Computed values

## barium lanthanum selenide BaLa$_{2}$Se$_{3}$ [P$\bar{3}$m1]
DFT (LDA) results
computed band gap: 0.0 eV

## chalcopyrite GaAlAs2 [I-42d]
vdW-DF3-opt1 results
volume: 23 Å³/atom

## TiRhAs [P-62m]
TPSS results
remark: doubtful: it includes the strain energy of another functional's geometry
formation energy: -0.9 eV/atom

## Mg$_{6}$Se$_{2}$TeS$_{3}$ [P1]
DFT (r2SCAN) results
remark: doubtful
hole mass (harmonic mean over directions): 0.783 m_e

## calcium lead selenide CaPb$_{4}$Se$_{5}$ [I4/m]
PET-OMat-S (machine-learned potential) results
bulk modulus: 46 GPa

## KSrSb [P63/mmc]
rev-vdW-DF2 results
computed band gap: 0.4 eV

## ordered Cs$_{0.5}$Rb$_{0.5}$CdAs [P$\bar{3}$m1], in the CsKCd$_{2}$As$_{2}$ lattice
MS2 results
remark: doubtful: the gap is so narrow that the bands may be crossed or inverted
computed band gap: 0.0 eV

## intermetallic Ni$_{7}$Zn [Fm$\bar{3}$m]
hybrid DFT (HSE06) results
remark: without LO-TO splitting
highest zone-center phonon: 281 cm-1

## tetragonal scheelite BiVO$_{4}$, -2% (001) biaxial strain
DD-r²SCANH results
computed band gap: 3.5 eV

## intermetallic Hg$_{3}$Cu [I4/mmm]
hybrid DFT (HSE06) results
lowest optical phonon at the zone centre (negative if imaginary): 25.20 cm⁻¹

## SrSiN$_{2}$ [I$\bar{4}$2d], in the SrGeN$_{2}$ lattice
DFT (PBEsol) results
lowest optical phonon at the zone centre (negative if imaginary): 110.3 cm⁻¹

## ordered Hf$_{0.5}$Zr$_{0.5}$S$_{1.5}$Te$_{0.5}$ [Cm], +1.5% (100) biaxial strain
HSE06+D3(BJ) results
volume: 24 Å³/atom

## Ti3Fe2Zn [P4/mmm], at 7.5 GPa
DFT (r2SCAN) results
lattice constant a: 2.928 Å
lattice constant c: 9.076 Å
density: 6.842 g/cm³
mean distance to the nearest neighbour: 2.539 Å
shortest distance from Ti to its first shell of neighbours: 2.513 Å
longest distance from Ti to its first shell of neighbours: 2.928 Å

## K2NiF4-type Ba$_{2}$SnO$_{4}$, ε$_{biax}$ = +1.6% in the (001) plane, all other strains zero
hybrid DFT (HSE06) results
computed smallest direct gap: 4.485 eV

## PbAl2Si2O8 [P-3]
r²SCAN0 results
computed smallest direct gap: 6.752 eV

## yttrium zinc silicide YZn$_{2}$Si [Amm2], in the YZn$_{2}$Ga lattice
hybrid DFT (HSE06) results
density of states within about 0.2 eV of the Fermi level: 0.260 states/eV per atom